Q: What does rev-vdW-DF2//r2SCAN+rVV10 give for the reaction O-H* + Ru(EtCp)2 → O-Ru(EtCp)* + EtCpH (Ru(EtCp)2 = bis(ethylcyclopentadienyl)ruthenium) at a full inhibitor layer of aniline (bound by aniline + OH* → C6H6N* + H2O; 4.6 per nm²), less one molecule per cell, on OH-covered m-HfO$_2$($\bar{1}$11) (terminal hydroxyls: 2.3 nm⁻², bridging hydroxyls: 2.3 nm⁻²) (1.31 nm² of surface per supercell) (remark: not checked against measurements; from a constrained structure, not a true saddle)?
A: The apparent barrier (transition state vs. separated reactants) is 5.80 eV, the barrier height measured from the adsorbed state is 6.51 eV and the E$_{TS}$(inhibited) − E$_{TS}$(uninhibited), each at its best site is 4.69 eV.